{"compound": "TlVO3", "space_group": "No. 160", "method": "DFT (LDA)", "remark": "doubtful: it includes the strain energy of another functional's geometry", "formation energy from the elements [eV per atom]": -1.95}
{"compound": "Ba2SrTi3O9", "space_group": "No. 38", "method": "RPBE", "remark": "doubtful: it includes the strain energy of another functional's geometry", "formation energy from the elements [eV per atom]": -2.90}
{"compound": "CoNiGe2", "space_group": "P21", "method": "DFT-r2SCAN", "remark": "doubtful: it includes the strain energy of another functional's geometry", "formation energy from the elements [eV per atom]": -0.08}
{"compound": "MgZnSe2", "space_group": "Pmc21", "method": "MACE-MPA-0 (machine-learned potential)", "formation energy from the elements [eV per atom]": -0.98}
{"compound": "Mn5Pd", "space_group": "No. 164", "method": "DFT-PBE", "remark": "doubtful: it includes the strain energy of another functional's geometry", "formation energy from the elements [eV per atom]": 0.12}
{"compound": "CaErMn2O5", "space_group": "Pmc21", "method": "PBE+U", "formation energy from the elements [eV per atom]": -2.77}
{"compound": "CaHgF4", "space_group": "No. 65", "method": "SevenNet-l3i5 (machine-learned potential)", "formation energy from the elements [eV per atom]": -2.68}
{"compound": "Cd2AsCl", "space_group": "No. 160", "method": "DFT (LDA)", "formation energy from the elements [eV per atom]": -0.34}